DFT results

r²SCAN+rVV10 gives a (110) slab in vacuum with 3 cation layers cleaved from bulk rock-salt MgO (space group Fm-3m) (without adsorbed species) (remark: not checked against measurements) an average bond length of 4-fold coordinated surface O of 2.08 Å and a mean QTAIM charge of surface O with 4 nearest-neighbour cations of -1.64 e. r²SCAN+rVV10 gives a substrate-free ZrO2 film with a thickness of 6 cation layers, cut parallel to the (001) plane of the polar Pca21 crystal (polar c axis, 1 O replaced by NH per 27 Å² cell on each surface, faces labeled by the as-cut polarization) (remark: not checked against measurements; the film left that phase as it relaxed, and what it became depends on the search) a ⟨M–O⟩ bond length of 4-coordinated O at the negative polar (P⁻) termination of 2.24 Å and a mean Bader charge on O atoms coordinated to 4 cations on the negatively poled surface of -1.38 e.